First-principles data

We ran LAK on r²SCAN geometries on a Ga atom (bonded to 4 O; to 5 O without the defect; 2.31 Å from the defect) at an O vacancy holding one H (charge -1; as H on metal; the missing O was bonded to 1 In, 1 Ga and 1 Zn; nearest metals Zn at 1.6 Å, In at 2.0 Å, Ga at 2.5 Å, Zn at 3.1 Å and Zn at 3.5 Å) in InGaZnO₄ quenched into the amorphous state at 270 K ps⁻¹ (remark: such values missed their lab check; a learned potential made the glass; it may ionize in a larger cell; metals trap two of the electrons, and in HSE06 such forms are almost never as stable as charge +1; includes a lasting rearrangement of the glass) and found that its quadrupole interaction constant C_Q of the ⁷¹Ga nucleus is 25.9 MHz.